Simulation summary

Calculations on gaseous SF4Br (name: bromotetrafluorosulfur) with ωB97X-D3(BJ) (remark: a species has a lower, rearranged form; the neutral has a lower form) yield a ZPE of 0.348 eV, an ω$_{min}$ (harmonic) of 217 cm⁻¹ and a maximum harmonic vibrational wavenumber of 785 cm⁻¹.
With ωB97X-D3(BJ), we obtain for gaseous RhMeCl2⁺ (doublet, cation of: dichloro(methyl)rhodium) (remark: a ground state's spin is unsure) a ZPE of 1.059 eV, an ω$_{min}$ (harmonic) of 114 cm⁻¹ and a maximum harmonic vibrational wavenumber of 3235 cm⁻¹.
With ωB97X-D3(BJ), we obtain for gaseous TeH(iPr)⁺ (doublet, cation of: hydrido(isopropyl)tellurium) a ZPE of 2.743 eV.
Calculations on gaseous Ru(allyl)2(CO)2⁻ (doublet, rearranged, anion of: bis(allyl)dicarbonylruthenium) with ωB97X-D3(BJ) yield a ZPE of 4.241 eV.
With ωB97X-D3(BJ), we obtain for gaseous Ag(OH)⁻ (doublet, anion of: hydroxosilver) a ZPE of 0.299 eV.
Calculations on gaseous ZrCl3(OCH2CF3)⁻ (doublet, anion of: trichloro(2,2,2-trifluoroethoxo)zirconium) with ωB97X-D3(BJ) yield a ZPE of 1.366 eV.
With ωB97X-D3(BJ), we obtain for gaseous ZrCl2(NMe2)⁻ (singlet, anion of: dichloro(dimethylamido)zirconium) a ZPE of 2.262 eV.
With ωB97X-D3(BJ), we obtain for gaseous SnCl3(OSiMe3)⁺ (doublet, cation of: trichloro(trimethylsiloxo)tin) a ZPE of 3.192 eV.
With ωB97X-D3(BJ), we obtain for gaseous TiCp2Me (name: bis(cyclopentadienyl)(methyl)titanium) a ZPE of 5.608 eV.
Calculations on gaseous Hf(SiH3)4⁺ (doublet, rearranged, cation of: tetrakis(silyl)hafnium) with ωB97X-D3(BJ) yield a ZPE of 2.689 eV.
With ωB97X-D3(BJ), we obtain for gaseous Ru(chd)(CO)3⁻ (doublet, rearranged, anion of: tricarbonyl(1,3-cyclohexadiene)ruthenium) a ZPE of 4.032 eV.
Calculations on gaseous As2H4⁺ (doublet, cation of: diarsane) with ωB97X-D3(BJ) yield a ZPE of 0.862 eV, an ω$_{min}$ (harmonic) of 220 cm⁻¹ and a maximum harmonic vibrational wavenumber of 2343 cm⁻¹.
With ωB97X-D3(BJ), we obtain for gaseous AlMe2(NCO) (name: (isocyanato)dimethylaluminium) a ZPE of 2.318 eV.
With ωB97X-D3(BJ), we obtain for gaseous Sn(O)Me⁻ (singlet, anion of: methyloxotin) a ZPE of 0.982 eV, an ω$_{min}$ (harmonic) of 75 cm⁻¹ and a maximum harmonic vibrational wavenumber of 3116 cm⁻¹.
With ωB97X-D3(BJ), we obtain for gaseous HfEt(NMe2) (name: (dimethylamido)(ethyl)hafnium) a ZPE of 3.954 eV.
Calculations on gaseous Ti(iPr)(OMe)3⁺ (doublet, cation of: isopropyltrimethoxotitanium) with ωB97X-D3(BJ) yield a ZPE of 5.923 eV.
Calculations on gaseous MeN=CH2⁺ (doublet, cation of: N-methylmethanimine) with ωB97X-D3(BJ) yield a ZPE of 1.790 eV, an ω$_{min}$ (harmonic) of 132 cm⁻¹ and a maximum harmonic vibrational wavenumber of 3182 cm⁻¹.
With ωB97X-D3(BJ), we obtain for gaseous SiH2FBr⁻ (doublet, anion of: bromofluorosilane) a ZPE of 0.509 eV, an ω$_{min}$ (harmonic) of 165 cm⁻¹ and a maximum harmonic vibrational wavenumber of 2152 cm⁻¹.
With ωB97X-D3(BJ), we obtain for gaseous Mo(cod)(CO)2⁻ (doublet, anion of: dicarbonyl(1,5-cyclooctadiene)molybdenum) a ZPE of 5.369 eV.
With ωB97X-D3(BJ), we obtain for gaseous FeF2(CO)3 (name: tricarbonyldifluoroiron) a ZPE of 0.644 eV.
Calculations on gaseous Ge(OH)(OtBu)⁺ (doublet, cation of: (tert-butoxo)(hydroxo)germanium) with ωB97X-D3(BJ) yield a ZPE of 3.792 eV.
Calculations on gaseous In(NMe3) (name: (trimethylamine)indium) with ωB97X-D3(BJ) yield a ZPE of 3.327 eV.
Calculations on gaseous PtMe3 (name: trimethylplatinum) with ωB97X-D3(BJ) yield a ZPE of 2.929 eV.
Calculations on gaseous SeO2F⁺ (singlet, rearranged, cation of: fluorodioxoselenium) with ωB97X-D3(BJ) yield a ZPE of 0.236 eV.
Calculations on gaseous SnH2(OMe) (name: dihydrido(methoxo)tin) with ωB97X-D3(BJ) yield a ZPE of 1.470 eV, an ω$_{min}$ (harmonic) of 102 cm⁻¹ and a maximum harmonic vibrational wavenumber of 3102 cm⁻¹.
Calculations on gaseous Mo(iPrCp)H2⁻ (quintet, anion of: dihydrido(isopropylcyclopentadienyl)molybdenum) with ωB97X-D3(BJ) (remark: a ground state's spin is unsure) yield a ZPE of 4.831 eV.
With ωB97X-D3(BJ), we obtain for gaseous BMe2(OtBu) (name: (tert-butoxy)dimethylborane) a ZPE of 5.595 eV.
With ωB97X-D3(BJ), we obtain for gaseous Ta(NtBu)(NEt2)3⁻ (doublet, anion of: (tert-butylimido)tris(diethylamido)tantalum (TBTDET)) (remark: the ion is at best metastable) a ZPE of 14.741 eV.
Calculations on gaseous acnac⁻ (singlet, anion of: the neutral radical of the 4-methylamino-3-penten-2-onato ligand) with ωB97X-D3(BJ) yield a ZPE of 4.091 eV.
Calculations on gaseous HfH(NMe2)3⁺ (doublet, cation of: tris(dimethylamido)hydridohafnium) with ωB97X-D3(BJ) yield a ZPE of 6.833 eV.
Calculations on gaseous WFCl4⁺ (singlet, cation of: tetrachlorofluorotungsten) with ωB97X-D3(BJ) yield a ZPE of 0.232 eV, an ω$_{min}$ (harmonic) of 75 cm⁻¹ and a maximum harmonic vibrational wavenumber of 713 cm⁻¹.
With ωB97X-D3(BJ), we obtain for gaseous GaHF (name: fluorohydridogallium) a ZPE of 0.184 eV.